Calculated properties

* elementary step HCOOH* → COOH* + H* on Ru(0001) precovered with 1.3 cyclopentadienyl groups per nm², 1.59 nm² cell: harmonic transition-state theory on RPBE//rev-vdW-DF2 (remark: any barrier to entering the layer is left out) log10 of the reaction probability per collision from the gas (300 °C, if the layer doesn't block it) -8.0
* bond-breaking step HCOOH* → HCO* + OH* on Mo(110) with a pre-adsorbed (EtCp) layer of 2.3 nm⁻², 1.75 nm² cell: harmonic transition-state theory on optB88-vdW//rev-vdW-DF2 (remark: the same calculation in rev-vdW-DF2 missed its lab check on clean surfaces' barriers; any barrier to entering the layer is left out) log10 of the reaction probability per collision from the gas (300 °C, if the layer doesn't block it) 0.0
* dissociation of adsorbed IrCl(CO)<sub>3</sub> into adsorbed Ir(CO)<sub>3</sub> and Cl on C<sub>2</sub>H<sub>5</sub>-precovered Ir(111) (3.9 C<sub>2</sub>H<sub>5</sub> per nm²), 1.03 nm² cell: harmonic transition-state theory on RPBE//rev-vdW-DF2 (remark: the saddle has no imaginary mode on a rigid slab; may be too fast, as any rise to the separated fragments isn't counted) log10 of the reaction probability per collision from the gas (300 °C, if the layer doesn't block it) -10.1